Simulation summary

r²SCAN+rVV10 shifted to the HSE06 gap predicts that Mg5Te4S (I-4m2) has a refractive index at long wavelengths of 2.24, an electronic permittivity of 5.00, a refractive index at 589 nm of 2.36, a birefringence at long wavelengths of 0.023, a birefringence at 589 nm of 0.032 and a Abbe number of 13.
r²SCAN shifted to the HSE06 gap gives monoclinic Tb3ONSe2 (C2/m, monoclinic) a refractive index at long wavelengths of 2.43, an electronic permittivity of 5.92, a refractive index at 589 nm of 2.57, a birefringence at long wavelengths of 0.062, a birefringence at 589 nm of 0.088 and a Abbe number of 13.
r²SCAN+U shifted to the HSE06 gap gives orthorhombic CoSO4 (Pnma, orthorhombic) a refractive index at long wavelengths of 1.71, an electronic permittivity of 2.92, a refractive index at 589 nm of 1.73, a birefringence at long wavelengths of 0.013, a birefringence at 589 nm of 0.013 and a Abbe number of 57.
r²SCAN+rVV10 shifted to the HSE06 gap gives cubic MgCr2Te4 (Fd-3m, cubic) a refractive index at long wavelengths of 3.22, an electronic permittivity of 10.4, a refractive index at 589 nm of 4.03, an onset of direct absorption at 1 per μm of 1.41 eV, a theoretical onset above band gap of 0.79 eV and an onset of direct absorption at 10 per μm of 1.68 eV.
r²SCAN+U shifted to the HSE06 gap gives monoclinic MnAlO(PO4) (P21/c, monoclinic) a refractive index at long wavelengths of 1.59, an electronic permittivity of 2.52, a refractive index at 589 nm of 1.60, a birefringence at long wavelengths of 0.016, a birefringence at 589 nm of 0.017 and a Abbe number of 67.
r²SCAN+rVV10 shifted to the HSE06 gap predicts that tetragonal RbEu2Br5 (I4/mcm, tetragonal) has a refractive index at long wavelengths of 1.82, an electronic permittivity of 3.32, a refractive index at 589 nm of 1.86, a birefringence at long wavelengths of 0.054, a birefringence at 589 nm of 0.067 and a Abbe number of 25.
r²SCAN+rVV10 shifted to the HSE06 gap gives Sn3Se2Cl2 (C2/m) a refractive index at long wavelengths of 3.13, an electronic permittivity of 9.80, a refractive index at 589 nm of 4.01, a birefringence at long wavelengths of 0.760, a birefringence at 589 nm of 1.728 and an onset of direct absorption at 1 per μm of 1.50 eV.
r²SCAN shifted to the HSE06 gap gives tetragonal FrK2Ga9 (I-4m2, tetragonal) a refractive index at long wavelengths of 5.17, an electronic permittivity of 26.7, a refractive index at 589 nm of 4.82, a birefringence at long wavelengths of 0.315, a birefringence at 589 nm of 1.885 and an onset of direct absorption at 1 per μm of 0.62 eV.
r²SCAN+rVV10 shifted to the HSE06 gap gives tetragonal RbAgCdTe2 (I-4m2, tetragonal) a refractive index at long wavelengths of 2.60, an electronic permittivity of 6.76, a refractive index at 589 nm of 2.94, a birefringence at long wavelengths of 0.082, a birefringence at 589 nm of 0.175 and an onset of direct absorption at 1 per μm of 1.89 eV.
r²SCAN+rVV10 shifted to the HSE06 gap gives triclinic ordered TeIBr (P1, triclinic) a refractive index at long wavelengths of 2.97, an electronic permittivity of 8.80, a refractive index at 589 nm of 4.32, a birefringence at long wavelengths of 0.671, a birefringence at 589 nm of 2.225 and an onset of direct absorption at 1 per μm of 1.90 eV.
r²SCAN+rVV10 shifted to the HSE06 gap predicts that AgMgGaTe3 (Cm) has a refractive index at long wavelengths of 2.76, an electronic permittivity of 7.59, a refractive index at 589 nm of 3.05, a birefringence at long wavelengths of 0.040, a birefringence at 589 nm of 0.474 and an onset of direct absorption at 1 per μm of 1.21 eV.
r²SCAN+rVV10 shifted to the HSE06 gap predicts that orthorhombic BaS3 (P21212, orthorhombic) has a refractive index at long wavelengths of 2.35, an electronic permittivity of 5.54, a refractive index at 589 nm of 2.61, a birefringence at long wavelengths of 0.429, a birefringence at 589 nm of 0.684 and an onset of direct absorption at 1 per μm of 2.14 eV.
r²SCAN+U shifted to the HSE06 gap gives trigonal BaVMo2O8 (P-3m1, trigonal) a refractive index at long wavelengths of 2.23, an electronic permittivity of 4.99, a refractive index at 589 nm of 3.57, a birefringence at long wavelengths of 0.154, a birefringence at 589 nm of 1.304 and an onset of direct absorption at 1 per μm of 1.88 eV.
r²SCAN+rVV10 shifted to the HSE06 gap predicts that Cs2IrO2Cl4 (I4/mmm) has a refractive index at long wavelengths of 1.93, an electronic permittivity of 3.74, a refractive index at 589 nm of 2.00, a birefringence at long wavelengths of 0.265, a birefringence at 589 nm of 0.403 and an onset of direct absorption at 1 per μm of 1.73 eV.
r²SCAN+U+rVV10 shifted to the HSE06 gap predicts that CoSb2F12 (P-1) has a refractive index at long wavelengths of 1.51, an electronic permittivity of 2.29, a refractive index at 589 nm of 1.52, a birefringence at long wavelengths of 0.005, a birefringence at 589 nm of 0.005 and a Abbe number of 63.
r²SCAN shifted to the HSE06 gap predicts that orthorhombic Rb2OsF8 (Imm2, orthorhombic) has a refractive index at long wavelengths of 1.56, an electronic permittivity of 2.44, a refractive index at 589 nm of 1.58, a birefringence at long wavelengths of 0.041, a birefringence at 589 nm of 0.043 and a Abbe number of 48.